monoclinic Cr(NH<sub>3</sub>)<sub>4</sub>ICl<sub>2</sub> (space group C2/m, #12) by r2SCAN+U+rVV10 -> formation energy -0.66 eV/atom
monoclinic LuYO<sub>3</sub> (space group C2, #5) by r²SCAN -> formation energy -3.86 eV/atom
cubic V<sub>6</sub>InSb (space group Pm-3, #200) by r²SCAN -> formation energy -0.12 eV/atom
Co$_{2}$PrB$_{2}$ (space group I4/mmm, no. 139) by r²SCAN -> formation energy -0.44 eV/atom
tetragonal Ca<sub>2</sub>CuIn<sub>8</sub> (space group P4/mmm, #123) by r²SCAN -> formation energy -0.32 eV/atom
orthorhombic Nb<sub>3</sub>Mn<sub>2</sub>Al<sub>3</sub> (space group Immm, #71) by r²SCAN -> formation energy -0.26 eV/atom
orthorhombic Y<sub>4</sub>Ru<sub>3</sub>Pt (space group Pmmm, #47) by r²SCAN -> formation energy -0.57 eV/atom
monoclinic FrGaSe<sub>2</sub> (space group C2/c, #15) by r2SCAN+rVV10 -> formation energy -1.13 eV/atom
FeAl4O7 (space group Cmcm) by r2SCAN+U -> formation energy -3.00 eV/atom
RbNp2F11 (space group Ibam) by r²SCAN -> formation energy -3.56 eV/atom
Ti8Sb (space group I4/mmm) by r²SCAN -> formation energy -0.15 eV/atom
rhombohedral K<sub>4</sub>La<sub>3</sub>AcSe<sub>8</sub> (space group R-3m, #166) by r2SCAN+rVV10 -> formation energy -2.09 eV/atom